Q: What does LAK on r²SCAN geometries give for an H atom (nearest O at 0.974 and 2.12 Å; its O has Zn at 2.06 Å (which has 4 O), Zn at 2.08 Å (5 O), In at 2.23 Å (7 O)) at an O vacancy holding two H (charge +1; as one H on metal and a hydroxyl; the missing O was bonded to 1 In and 2 Ga; nearest metals Ga at 2.0 Å, Ga at 2.2 Å, In at 2.3 Å, Zn at 2.9 Å and Zn at 3.0 Å) in InGaZnO4 with an amorphous structure (remark: a learned potential made the glass; it may ionize in a larger cell; this form is never the stable one in HSE06)?
A: The local s spin magnetization inside the PAW sphere is -0.003 electrons.